InSb:C (F-43m, N_C = 2.3×10²⁰ cm⁻³, 1.56% of Sb sites), periodic array of neutral dopants, at the undoped r2SCAN+rVV10 lattice / r2SCAN (remark: not checked against measurements) / change in the Fermi level's distance below the VBM on including SOC (rigid bands of the undoped host holding as many holes) 0.124 eV
MgZnO2(Pmc21):Ga_Mg 6.25%, 1.3×10²¹ cm⁻³, ordered alloy, periodic array of neutral dopants, at the undoped r2SCAN lattice / r2SCAN (remark: not checked against measurements) / SOC correction to E_F − E_C in a rigid-band model of the pristine host at equal electron density 0.000 eV
SiGe:Zn (F-43m, N_Zn = 3.7×10²⁰ cm⁻³, 1.56% of Si sites), ordered alloy, periodic array of neutral dopants, at the undoped r2SCAN lattice / r2SCAN (remark: not checked against measurements) / change in the Fermi level's distance below the VBM on including SOC (rigid bands of the undoped host holding as many holes) 0.055 eV
BP (F-43m) with Mg on 6.25% of the B sites (2.7×10²¹ cm⁻³), periodic array of neutral dopants, at the undoped r2SCAN lattice / r2SCAN (remark: not checked against measurements) / change in the Fermi level's distance below the VBM on including SOC (rigid bands of the undoped host holding as many holes) 0.014 eV
germanium (space group Fd-3m) substitutionally doped with zinc to 3.4×10²⁰ atoms/cm³ (0.781 atomic percent), periodic array of neutral dopants, at the undoped r2SCAN lattice, conduction band edge taken at L / r2SCAN (remark: not checked against measurements) / change in the Fermi level's distance below the VBM on including SOC (rigid bands of the undoped host holding as many holes) 0.091 eV
P6_3mc InN with a substitutional Se_N concentration of 4.5×10²⁰ cm⁻³ (1.39% of N sites), periodic array of neutral dopants, at the undoped r2SCAN lattice / r2SCAN (remark: not checked against measurements) / SOC correction to E_F − E_C in a rigid-band model of the pristine host at equal electron density -0.003 eV
GaP (F-43m) at 6.25% Cd occupancy of the Ga site (1.5×10²¹ Cd atoms per cm³), periodic array of neutral dopants, at the undoped r2SCAN lattice / r2SCAN (remark: not checked against measurements) / change in the Fermi level's distance below the VBM on including SOC (rigid bands of the undoped host holding as many holes) 0.027 eV
2H-WSe2 (P63/mmc) with Sb on 1% of the Se sites (3.2×10²⁰ cm⁻³), bulk layered crystal, periodic array of neutral dopants, at the undoped r2SCAN+rVV10 lattice / r²SCAN on r²SCAN+rVV10 geometries (remark: not checked against measurements) / change in the Fermi level's distance below the VBM on including SOC (rigid bands of the undoped host holding as many holes) -0.033 eV
GaAlAs2 (P-4m2) with a substitutional Si concentration of 3.4×10²⁰/cm³ (3.12% of Al lattice sites), ordered alloy, periodic array of neutral dopants, at the undoped r2SCAN lattice / r2SCAN (remark: not checked against measurements) / SOC correction to E_F − E_C in a rigid-band model of the pristine host at equal electron density -0.001 eV